Within DFT (PBEsol), a free-standing 2D crystal of ordered MoS0.5Se1.5 (uniaxial strain ε_yy = +1%, y in-plane and ⊥ shortest lattice vector) is found to have a calculated lowest direct band-gap energy E_dir of 1.554 eV. rhombohedral MgB2ZrO6 (R-3, rhombohedral) (-0.75% (0001) biaxial strain) was studied in DFT (PBE), where its mean atomic volume equals 10.2 Å3/atom. Within DFT (PBEsol), WZ indium phosphide is found to have a G_VRH of 32.21 GPa, a polycrystalline Young's modulus (Hill) of 83.42 GPa, a C11 of 114.4 GPa, a C12 of 49.84 GPa and a C13 of 37.47 GPa. Experimentally, InP (F-43m) has a Young's modulus of 89 GPa. Experimentally, InP (zincblende, F-43m) has a shear modulus of 36.5 GPa (isotropic polycrystal average). wurtzite BeTe (P63mc) (-2.25% biaxial strain in the (0001) plane, other dimensions held) was studied in HSE06@PBE (remark: doubtful: the step to a band edge, which was taken from another method's bands, may not hold here), where its calculated energy band gap equals 2.52 eV. In the lab, unstrained BeTe (zinc blende, F-43m) shows a band gap of 2.8 eV (300 K, indirect, optical reflection). Within DFT (PBE), cubic AlRu2O4 (Fd-3m, cubic) is found to have an average DOS within approximately ±0.4 eV of the Fermi level of 0.509 states/eV per atom, an electron spin polarization in an energy window around E_F of -35.72 % and a maximum local spin moment of 0.480 Bohr magnetons. LaAl2 (Fd-3m) (on the lattice of EuAl2) was studied in DFT (PBEsol), where its average DOS within approximately ±0.2 eV of the Fermi level equals 0.621 states/eV per atom. WNbSiGe (Pmm2) was studied in PET-OMAD-S (machine-learned potential), where its lowest q = 0 optical phonon frequency ν_opt (minus sign if imaginary) equals 84.17 cm^-1. Within DFT (PBEsol), orthorhombic Zn4LaCe (Imm2, orthorhombic) is found to have a maximum distance from La to its first-shell neighbors of 3.820 angstrom. HfTa2NbC4 (P2/m) was studied in PET-OMAD-S (machine-learned potential), where its formation enthalpy equals -0.79 eV/atom. Within rSCAN, Ru3PtPdNi (Pmm2) (+2% biaxial strain in the (001) plane, other dimensions held) is found to have an average DOS within approximately ±0.2 eV of the Fermi level of 1.498 states/eV per atom. rhombohedral ordered Ga0.5Al0.5P (R3m, rhombohedral) (in the unit cell of GaAlAs2) was studied in DFT (PBE), where its bulk modulus B equals 43 GPa. Within PBE+D3(BJ), monoclinic ordered WSe1.75S0.25 (Cm, monoclinic) (-3% (001) biaxial strain) is found to have a cell length a of 25.29 angstrom, a lattice parameter b of 3.167 angstrom, a lattice parameter c of 5.694 angstrom, a mass per unit volume of 9.831 g/cm3, an average distance from each atom to its closest neighbor of 2.487 angstrom and a d_min(S–first shell) of 2.399 angstrom. tetragonal NaSb (P4/mmm, tetragonal) was studied in DFT (PBE), where its mean Fermi velocity ⟨v_F⟩ equals 10.55 10⁵ m/s. 1T-SnSe2 (P-3m1) (+1.8% shear strain between [1-100] and [0001]) was studied in r2SCAN+D3(BJ), where its E_strain equals 0.231 meV/atom and its tangential stress equals 0.150 GPa. Within DFT (PBE), monoclinic ordered Hf0.25Ti0.75O2 (C2/m, monoclinic) is found to have a formation enthalpy of -3.15 eV/atom. Within DFT (PBE), monoclinic ordered Sn0.5Ge0.25Si0.25 (Pm, monoclinic) (-3% uniaxial strain parallel to [001]) is found to have a cell length a of 7.548 angstrom, a lattice parameter b of 4.348 angstrom, a lattice parameter c of 13.75 angstrom, a mass per unit volume of 4.977 g/cm3, an average distance from each atom to its closest neighbor of 2.546 angstrom and a d_min(Ge–first shell) of 2.447 angstrom.